Simulation summary

Q: What does PBEsol give for a 2D sheet of Mo2S3Se (remark: doubtful)?
A: The E_vac − E_VBM is 5.6 eV.

Task: estimate the HSE06@PBE result for MgZnIn4O8 (F-43m, No. 216).
Answer: computed bandgap energy 3.0 eV

Q: What does PBEsol give for BaPbGe2O6 (P4/mmm, No. 123)?
A: The volume per atom is 12 Å3/atom.

Task: estimate the rigid-ion Morse (force field) result for MgZnO2 (Cm, No. 8) (-0.75% uniaxial strain along [100]).
Answer: elastic strain energy 0.166 meV per atom and σ_uniaxial (tensile > 0) -0.601 GPa

Q: What does PBE give for SrMn2Si2 (P4mm, No. 99)?
A: The total magnetic moment per atom is 0.9 μB per atom.

Q: What does CHGNet 0.3.0 (machine-learned potential) give for orthorhombic Ag3Sn (+0.8% biaxial strain in the (010) plane)?
A: The elastic strain energy is 0.477 meV per atom and the mean in-plane stress (negative in compression) is 0.477 GPa.

Task: estimate the SevenNet-l3i5 (machine-learned potential) result for Y2Mn2AlSb (Amm2, No. 38).
Answer: volume per atom 22 Å3/atom

Task: estimate the r2SCAN+D3(BJ) result for HgBe3S2Se2 (Pmm2, No. 25).
Answer: conduction-band effective mass 0.30 m₀